DFT results

single gallium atom on the (111) face of iridium
functional: r2SCAN+rVV10
d(ad–Ir), shortest, most stable site: 2.50 Å
height above the topmost atom of the clean surface at the most stable adsorption site: 1.93 Å
Bader charge at the lowest-energy site: 0.53 e
abs(ms) of the adatom from Hirshfeld partitioning, lowest-energy adsorption site: 0.00 μ_B
E(hcp) − E(fcc): -0.070 eV